{"formula": "Hf2ScLaO7", "sg": "C2/c", "case": "C2-ordered, unlike-pair fraction 33%", "xc": "revPBE", "remark": "doubtful: it includes the strain energy of another functional's geometry", "energy relative to the C2 order with 100% unlike pairs [meV/atom]": 31.28}
{"formula": "V2CdZnO7", "sg": "C2", "case": "C2-ordered, unlike-pair fraction 33%", "xc": "HSE06", "remark": "doubtful: it includes the strain energy of another functional's geometry", "energy relative to the C2 order with 100% unlike pairs [meV/atom]": 12.22}
{"formula": "ScLuSi2O7", "sg": "C2/c", "case": "C2-ordered, unlike-pair fraction 33%", "xc": "PBEsol", "remark": "doubtful: a label or description may not fit the structure that was computed", "energy relative to the C2 order with 100% unlike pairs [meV/atom]": 9.074}
{"formula": "BiNa2SbO4", "sg": "C2", "case": "C2-ordered, unlike-pair fraction 67%", "xc": "RPBE+D3", "remark": "doubtful: it includes the strain energy of another functional's geometry", "energy relative to the C2 order with 100% unlike pairs [meV/atom]": 3.819}
{"formula": "BiCs2SbO4", "sg": "C2", "case": "C2-ordered, unlike-pair fraction 33%", "xc": "PBEsol", "energy relative to the C2 order with 100% unlike pairs [meV/atom]": 0.775}
{"formula": "YScSi2O7", "sg": "C2/c", "case": "C2 order with 33% unlike pairs", "xc": "PBE", "remark": "doubtful: it includes the strain energy of another functional's geometry", "energy relative to the C2 order with 100% unlike pairs [meV/atom]": 17.95}
{"formula": "TeSe", "sg": "C2", "case": "C2 order with 33% unlike pairs", "xc": "PBEsol", "energy relative to the C2 order with 100% unlike pairs [meV/atom]": 49.27}